Simulation summary

[hybrid DFT (HSE06)] Ca5Pt2 (C2/c): calculated bandgap = 0.00 eV
[HISS] HfZr2Ru3 (P-3m1), (10-10) face, 7.9 Å thick film: calculated bandgap = 0.00 eV